Simulation summary

## AuSeH (P-1)
r2SCAN+D3(BJ) results
enthalpy of formation: -0.02 eV atom⁻¹

## ordered Mg0.5Cd0.5Te (Amm2)
rev-vdW-DF2 results
volume per atom: 34.7 Å^3/atom

## Hf2NbN2 (R-3m)
r²SCAN results
near-Fermi-level density of states (DOS, window half-width ≈ 0.2 eV): 0.377 states/eV per atom
intraband plasma frequency ωp (isotropic average): 4.938 eV
bare in-plane plasma frequency ωp,ab: 4.079 eV
Drude ħω_p (c-axis component): 6.314 eV
orientationally averaged ρλ figure of merit: 11.96 10⁻¹⁶ Ω m²
product of resistivity and electron mean free path in the ab plane: 16.48 10⁻¹⁶ Ω m²

## ordered Zr0.5Ti0.5S2 (P-3m1), -1.5% (0001) biaxial strain
HSE06+D3(BJ) results
theoretical direct band gap: 1.310 eV

## Ti4O2PSe (P-6m2)
HSE06 results
near-Fermi-level density of states (DOS, window half-width ≈ 0.2 eV): 0.449 states/eV per atom

## ordered Zn0.5Cd0.5At2 (P2221), strained +1.8% in shear between [010] and [001]
HSE06 results
mean NN distance: 2.788 Å
smallest first-neighbour distance of cadmium: 2.898 Å
largest Cd–ligand distance in the first coordination shell: 2.906 Å

## ordered Sc0.5In0.5WN3 (Pm), -3% (100) biaxial strain
GGA-PBEsol results
energy relative to the unstrained structure: 16.59 meV per atom
mean in-plane stress (negative in compression): -6.233 GPa

## La2NiZn (Amm2), at 6 gigapascals
PET-OMat-S (machine-learned potential) results
volume per atom: 22.5 Å^3/atom

## A15 V3Ir (Pm-3n), +3% uniaxial strain along [001]
WC results
near-Fermi-level density of states (DOS, window half-width ≈ 0.2 eV): 0.700 states/eV per atom
energy relative to the unstrained structure: 14.29 meV per atom
σ (uniaxial, tension positive): 11.16 GPa

## Y2ZrInO (P4/mmm)
GGA-PBEsol results
bulk elastic modulus: 102 GPa

## SnPb2ZnSeTe3 (Pm)
HSE06 results
conduction-band effective mass: 0.21 m_0

## SrCd2N2 (P-3m1)
SevenNet-0 (machine-learned potential) results
volume per atom: 16.9 Å^3/atom

## TiSi2C3 (I-4m2), +0.75% uniaxial strain along [001]
MACE-MPA-0+D3(BJ) (machine-learned potential) results
energy relative to the unstrained structure: 0.235 meV per atom
σ (uniaxial, tension positive): 0.918 GPa

## Si2C (I-4m2)
r²SCAN results
lattice parameter a: 3.302 Å
unit-cell parameter c: 14.36 Å
ρ: 2.893 g cm⁻³
mean NN distance: 1.996 Å

## KLuO2 (P63/mmc)
optPBE-vdW results
conduction-band effective mass: 0.40 m_0

## MoFe2GaN (P4/mmm)
LDA results
magnetic moment: 0.69 μB/atom

## ZrSn2S4Se2 (P3m1), at 4 GPa
rVV10 results
remark: without LO-TO splitting
maximum zone-center phonon frequency (no LO-TO splitting): 337 cm^-1

## Ba2CuNiO4 (C2/m)
PBEsol+SOC results
magnetic moment: 0.12 μB/atom

## Ta2Se5 (C2/c)
LDA results
remark: doubtful: it includes the strain energy of another functional's geometry
enthalpy of formation: -0.49 eV atom⁻¹

## TiCo2In (Fm-3m)
MS2 results
enthalpy of formation: -0.39 eV atom⁻¹

## Sc4TiVCo6 (C2/m)
r²SCAN results
remark: doubtful
ρ: 6.022 g cm⁻³
mean NN distance: 2.575 Å
lattice parameter a: 8.716 Å
b: 6.129 Å
unit-cell parameter c: 6.882 Å
conventional-cell β: 108.5 °

## VAu4 (C2/m)
BEEF-vdW results
magnetic moment: 0.00 μB/atom
measured: VAu4 (I4/m): saturation moment per atom 0.2 μB (approximate, one of several experimental values)

## SbS2 (C2/m), -0.5% (001) biaxial strain
PET-MAD-S 1.6+D3(BJ) (machine-learned potential) results
energy relative to the unstrained structure: 0.338 meV per atom
mean in-plane stress (negative in compression): -0.469 GPa

## Cu2OSe (I-42d)
PET-OMat-S (machine-learned potential) results
lowest zone-center optical phonon frequency (negative if imaginary): 33.03 cm^-1

## ordered InSi0.5Ge0.5O3 (P31m)
r²SCAN results
ρ: 5.033 g cm⁻³
mean NN distance: 1.807 Å
lattice parameter a: 5.259 Å
unit-cell parameter c: 5.873 Å
average distance from Ge to its 3 nearest neighbors: 1.806 Å
average distance from Si to its 3 nearest neighbors: 1.643 Å

## Pd3Au (I4/mmm), -2.25% (100) biaxial strain
r²SCAN results
theoretical bandgap: 0.00 eV

## LaTiTaO6 (P-31c), biaxially strained by +1% in the (0001) plane, cell otherwise fixed
GGA-PBEsol results
energy relative to the unstrained structure: 3.410 meV per atom
mean in-plane stress (negative in compression): 4.016 GPa

## ZrGaTl2 (I4/mmm)
GGA-PBEsol results
ρ: 11.12 g cm⁻³
mean NN distance: 2.937 Å
lattice parameter a: 4.153 Å
unit-cell parameter c: 9.862 Å
average distance from the Tl site to its 12 nearest neighbors: 3.128 Å

## Cs2MgH4 (I4/mmm), uniaxially strained by +1.6% along [100]
r²SCAN results
energy relative to the unstrained structure: 0.466 meV per atom
σ (uniaxial, tension positive): 0.477 GPa

## chalcopyrite-type CuPN2, -2.4% (110) biaxial strain
CAM-B3LYP results
theoretical direct band gap: 6.892 eV

## FePdNi4 (F-43m)
HSE06 results
volume per atom: 12.0 Å^3/atom

## Ti2VZn (Cmmm)
SevenNet-l3i5 (machine-learned potential) results
remark: doubtful: it relaxed to a cell whose proportions differ from the given one's by over 8%
volume per atom: 15.4 Å^3/atom